Simulation summary

## Sc$_{2}$BiSe (C2/m)
PET-MAD-S 1.6 (machine-learned potential) results
arithmetic mean of the Voigt and Reuss shear moduli: 38.51 GPa
VRH-averaged elastic modulus E: 95.99 GPa
ν (Hill average): 0.246
v$_{L}$ (polycrystal): 4.137 km/s
polycrystalline shear wave velocity: 2.401 km/s
Θ$_{D}$ (elastic): 277.0 K

## Y$_{3}$Ag$_{8}$ (C2/m)
MACE-MPA-0 (machine-learned potential) results
arithmetic mean of the Voigt and Reuss shear moduli: 20.38 GPa
VRH-averaged elastic modulus E: 55.47 GPa
ν (Hill average): 0.360
v$_{L}$ (polycrystal): 3.387 km/s
polycrystalline shear wave velocity: 1.582 km/s
Θ$_{D}$ (elastic): 192.4 K

## RhCoCu2Al6 (P3m1, #156)
PET-OMat-S (machine-learned potential) results
arithmetic mean of the Voigt and Reuss shear moduli: 64.22 GPa
VRH-averaged elastic modulus E: 163.0 GPa
second-order elastic constant C$_{11}$: 201.5 GPa
second-order elastic constant C$_{12}$: 88.80 GPa
second-order elastic constant C$_{13}$: 61.05 GPa
second-order elastic constant C$_{33}$: 234.0 GPa

## LiBa2AgP2 (P-6m2)
SevenNet-0+D3(BJ) (machine-learned potential) results
arithmetic mean of the Voigt and Reuss shear moduli: 23.44 GPa
VRH-averaged elastic modulus E: 61.40 GPa
second-order elastic constant C$_{11}$: 97.52 GPa
second-order elastic constant C$_{12}$: 40.18 GPa
second-order elastic constant C$_{13}$: 35.44 GPa
second-order elastic constant C$_{33}$: 72.74 GPa

## Ca$_{2}$La$_{2}$Pd$_{2}$CuAg (Cm)
PET-OMat-S (machine-learned potential) results
arithmetic mean of the Voigt and Reuss shear moduli: 17.66 GPa
VRH-averaged elastic modulus E: 47.17 GPa
highest phonon frequency at q = 0 for the cell used in the calculation: 186.0 1/cm
mixing enthalpy with respect to Amm2 CaLaPdCu and Amm2 CaLaPdAg: 3.155 meV per atom
ν (Hill average): 0.336
v$_{L}$ (polycrystal): 3.448 km/s

## Nb$_{12}$Ga$_{6}$B$_{5}$C (P$\bar{3}$1m)
SevenNet-l3i5 (machine-learned potential) results
arithmetic mean of the Voigt and Reuss shear moduli: 60.17 GPa
VRH-averaged elastic modulus E: 161.8 GPa
highest phonon frequency at q = 0 for the cell used in the calculation: 607.2 1/cm
mixing enthalpy with respect to P63/mmc Nb$_{2}$GaC and P63/mmc Nb$_{2}$GaB: -3.100 meV per atom
ν (Hill average): 0.344
v$_{L}$ (polycrystal): 5.916 km/s

## Sn2SSe2Te (Imm2)
MACE-MPA-0 (machine-learned potential) results
arithmetic mean of the Voigt and Reuss shear moduli: 15.92 GPa
VRH-averaged elastic modulus E: 40.51 GPa
ν (Hill average): 0.272
v$_{L}$ (polycrystal): 3.073 km/s
polycrystalline shear wave velocity: 1.719 km/s
Θ$_{D}$ (elastic): 186.5 K

## Ru$_{4}$Al$_{5}$Ge (Cmmm)
PET-OMat-S (machine-learned potential) results
arithmetic mean of the Voigt and Reuss shear moduli: 86.28 GPa
VRH-averaged elastic modulus E: 222.7 GPa
highest phonon frequency at q = 0 for the cell used in the calculation: 394.7 1/cm
mixing enthalpy with respect to I4/mmm Ru$_{2}$Al$_{3}$ and I4/mmm Ru$_{2}$Ge$_{3}$: -30.69 meV per atom
ν (Hill average): 0.290
v$_{L}$ (polycrystal): 6.312 km/s